formula & case & method & remark & quadrupole coupling C_Q of ¹⁷O [MHz] \\
\hline
amorphous gallium zinc oxide with an atomic Ga:Zn ratio of 5:1 & O atom (bonded to 2 Ga and 1 Zn at 1.82 to 1.99 Å), melt-quench model no. 5, without defects & HSE06 on r2SCAN geometries & such values missed their lab check; a learned potential made the glass & 5.74 \\